Calculated properties

## InCoCu₂Sn₈ (I4/mmm)
MACE-MPA-0 (machine-learned potential) results
formation energy from the elements: 0.06 eV atom⁻¹